| crystal | symmetry | case | theory | remark | result |
|---|---|---|---|---|---|
| Ta3CN2 | Amm2 | under biaxial strain of +1.5% in the (010) plane, other dimensions fixed | PBE | - | ΔE vs. the undeformed cell 11.18 meV atom⁻¹; mean biaxial stress (tension positive) 9.882 GPa |
| platinum disulfide | P-3m1 | uniaxial strain ε = +1.6% along [1-100] | GFN1-xTB (tight binding) | - | ΔE vs. the undeformed cell -192.5 meV atom⁻¹; uniaxial stress (+ tensile, − compressive) -2.789 GPa |
| NiGe2 | Cmce | -2% biaxial strain in the (001) plane | PBEsol | doubtful | ΔE vs. the undeformed cell 9.476 meV atom⁻¹ |
| tungsten ditelluride | - | two-dimensional crystal, uniaxially strained in-plane by +1.6%, normal to a shortest lattice vector | PW91 | - | ΔE vs. the undeformed cell 2.375 meV atom⁻¹; 2D uniaxial stress σ (positive in tension) 1.294 N/m |